| Compound | System | Method | Remark | Result |
|---|---|---|---|---|
| a-Ta2O5 (4.7 OH/nm²) bearing O-Ru(EtCp)* formed by O-H* + Ru(EtCp)(NC4H4) → O-Ru(EtCp)* + C4H4NH | H2 adsorbed, 1.27 nm² cell | r2SCAN+rVV10 | one patch of a glass that a learned potential made; the slab has a lower form | d_min(H_molecule–Ru_surface) 1.74 Å; maximum H–H bond extension Δr/r_0 in the molecule on adsorption 15 %; net QTAIM (Bader) charge of the adsorbed species -0.01 e |
| amorphous MoO3 with 4.1 OH per nm² (a model of molybdenum's native oxide), carrying the product of Ru(PhEt)(Et-chd) → Ru(PhEt)* + Et-chd | H2 adsorbed, 1.46 nm² cell | r2SCAN+rVV10 | a structure isn't fully relaxed; includes a rearrangement of the surface; its electronic state is in doubt; one patch of a glass that a learned potential made; the precursor's own reaction is doubtful | d_min(H_molecule–Ru_surface) 1.69 Å; maximum H–H bond extension Δr/r_0 in the molecule on adsorption 16 %; net QTAIM (Bader) charge of the adsorbed species 0.08 e |
| hydroxylated monoclinic ZrO2(-111), with 4.5 bridging OH per nm², carrying the product of O-H* + Ru(dmpd)2 → O-Ru(dmpd)* + Hdmpd | H2 adsorbed, 1.33 nm² cell | r2SCAN+rVV10 | includes a rearrangement of the surface; the precursor's own reaction is doubtful | d_min(H_molecule–Ru_surface) 1.73 Å; maximum H–H bond extension Δr/r_0 in the molecule on adsorption 18 %; net QTAIM (Bader) charge of the adsorbed species -0.06 e |
| disordered RuO2 layer on Ru(0001), with 3.8 OH per nm² (a model of ruthenium's native oxide), carrying the product of O-H* + MoOF4 → O-MoOF3* + HF | H2 adsorbed, 1.57 nm² cell | r2SCAN+rVV10 | one patch of a glass that a learned potential made | d_min(H_molecule–Ru_surface) 2.89 Å; net QTAIM (Bader) charge of the adsorbed species 0.01 e |
| amorphous WO3 with 4.1 OH per nm² (a model of tungsten's native oxide), carrying the product of O-H* + Ru(dmpd)2 → O-Ru(dmpd)* + Hdmpd | H2 adsorbed, 1.46 nm² cell | r2SCAN+rVV10 | one patch of a glass that a learned potential made; the precursor's own reaction is doubtful | d_min(H_molecule–Ru_surface) 1.72 Å; maximum H–H bond extension Δr/r_0 in the molecule on adsorption 15 %; net QTAIM (Bader) charge of the adsorbed species 0.03 e |
| amorphous HfO2 with an OH density of 6.7 nm⁻² and an adsorbed O-Ru(dmpd)* left by O-H* + Ru(dmpd)2 with loss of Hdmpd | H2 adsorbed, 1.19 nm² cell | r2SCAN+rVV10 | one patch of a glass that a learned potential made; the precursor's own reaction is doubtful | d_min(H_molecule–Ru_surface) 1.77 Å; maximum H–H bond extension Δr/r_0 in the molecule on adsorption 14 %; net QTAIM (Bader) charge of the adsorbed species -0.05 e |
| amorphous Si3N4 with 4.3 NH2 and 4.3 NH per nm², carrying the product of N-H* + Ru(acac)2(CO)2 → N-Ru(acac)(CO)2* + Hacac | H2 adsorbed, 2.33 nm² cell | r2SCAN+rVV10 | one patch of a glass that a learned potential made; the precursor's own reaction is doubtful; the slab has a lower form | d_min(H_molecule–Ru_surface) 1.82 Å; maximum H–H bond extension Δr/r_0 in the molecule on adsorption 10 %; net QTAIM (Bader) charge of the adsorbed species 0.03 e |
| pristine Ru(0001) | bis(cyclopentadienyl)nickel adsorbed on a full inhibitor layer of aniline (bound by aniline → C6H6N* + ½ H2; 1.9 per nm²), 1.57 nm² cell | r2SCAN+rVV10 | - | d_min(H_molecule–Ru_surface) 2.75 Å; z(Ni, precursor) − z(top heavy atom, undisturbed layer) 2.7 Å; net QTAIM (Bader) charge of the adsorbed species -0.04 e |
| amorphous TiO2 with an OH density of 4.1 nm⁻² and an adsorbed O-Ru(dmpd)* left by O-H* + Ru(dmpd)2 with loss of Hdmpd | H2 adsorbed, 1.46 nm² cell | r2SCAN+rVV10 | one patch of a glass that a learned potential made; the precursor's own reaction is doubtful | d_min(H_molecule–Ru_surface) 1.77 Å; maximum H–H bond extension Δr/r_0 in the molecule on adsorption 12 %; net QTAIM (Bader) charge of the adsorbed species 0.03 e |
| a-Al2O3 (7.2 OH/nm²) bearing O-Ru(EtCp)* formed by O-H* + Ru(EtCp)(NC4H4) → O-Ru(EtCp)* + C4H4NH | H2 adsorbed, 1.11 nm² cell | r2SCAN+rVV10 | one patch of a glass that a learned potential made; the precursor's own reaction is doubtful; the reference surface relaxed to a lower form; the slab has a lower form | d_min(H_molecule–Ru_surface) 1.71 Å; maximum H–H bond extension Δr/r_0 in the molecule on adsorption 18 %; net QTAIM (Bader) charge of the adsorbed species -0.04 e |